Simulation summary

compound; space group; case; functional; strain energy E_s [meV per atom]; stress along the uniaxial loading direction (positive for tension) [GPa]
rhombohedral AlInMgO4; R3m, No. 160; uniaxially strained by +3% along [0001], zero transverse strain; MS0; 8.124; 7.943
W3Se2Te4; P-6m2; -2.4% uniaxial strain along [0001]; r2SCAN+rVV10; 2.107; -1.228